formula  system  method  remark  reaction enthalpy at 298 K [eV]
the reaction Ru(C6H6)(chd)(g) + Al(C2H5)3(g) → RuAl(s) + 2 C6H6(g) + 3 C2H4(g) + 5/2 H2(g)  chd: 1,3-cyclohexadiene  ωB97M-V with measured sublimation enthalpies and rev-vdW-DF2's formation energy of the solid  this method missed its lab check  -0.15